Computed values

We ran r2SCAN on a Ga atom (bonded to 5 O at 1.86 to 1.99 Å) in amorphous In-Ga oxide (In:Ga = 1:1) (defect-free, quenched sample 6) (remark: such values missed their lab check; a learned potential made the glass) and found that its C_Q (e²qQ/h) of ⁷¹Ga is 22.9 MHz and its η (EFG) is 0.38.